DFT results

Q: What does r2SCAN+rVV10 give for amorphous Ga53Zn33W14 oxide (remark: a learned potential made the glass)?
A: The mean Born charge (Ga) is 2.98 e, the mean Born charge (O) is -1.96 e, the mean Born charge (W) is 5.15 e and the mean Born charge (Zn) is 2.22 e.

Task: estimate the DFT (r2SCAN) result for amorphous Ni50B35W15 (remark: a learned potential made the glass; not converged).
Answer: thermopower at 300 K 1.1 μV/K